ordered Hf₀.₈Ti₀.₂C (No. 166), neutral vacant C site (site 2 of 3), 40-atom cell, μ_i = μ_i(pure element) / r2SCAN meta-GGA / energy of formation: 1.72 eV
K₅AuP₂ (No. 194) / GGA-PBEsol / enthalpy of formation: -0.38 eV per atom
InGaAl₄N₆ (No. 8), neutral vacant N site (site 5 of 6), 36 atoms/cell / GGA-PBE (remark: doubtful: the moment doesn't fit the electron count, so bands are partly filled on this k-mesh) / total spin magnetic moment of the cell: 0.685 μB / largest on-site spin moment: 0.044 μB
Fe₂Ni (No. 164) / DFT-LDA / Fermi velocity averaged over the Fermi surface: 2.547 10⁵ m/s / largest on-site spin moment: 2.142 μB
ZnS (No. 160), (112̄0) surface, t_film = 5.8 Å / PBEsol+D3(BJ) (remark: doubtful: it includes the strain energy of another functional's geometry) / E_surf: 0.87 J/m2
ordered Mo₀.₅W₀.₅Si₂ (No. 65) / GGA-PBE / enthalpy of formation: -0.42 eV per atom
beta-SiC, neutral vacant Si site, 54-atom cell, Si-rich growth conditions / r2SCAN meta-GGA (remark: doubtful: it includes the strain energy of another functional's geometry) / energy of formation: 7.80 eV
ordered Sn₀.₈₇₅Ge₀.₁₂₅ (No. 215) / CHGNet 0.3.0 (machine-learned potential) / enthalpy of mixing ΔH_mix with respect to pure Fd3̄m tin and Fd3̄m germanium: 12.65 meV/atom
In6Al (C2/m), (100) surface, 5.8 Å film / PET-MAD-S 1.6 (machine-learned potential) / E_surf: 0.37 J/m2
Ta₃CN₂ (No. 44) / r2SCAN meta-GGA / DOS within ~0.4 eV of E_F: 0.214 states/eV per atom
zinc-blende GaAs (F-43m), (110) surface, 8.1 Å film / r2SCAN meta-GGA / ionisation energy: 5.26 eV; vs experiment: ionisation energy = 5.56 eV ((110) face)
TaRhTe2S2, sheet / RPBE / calculated VBM–CBM gap: 0.00 eV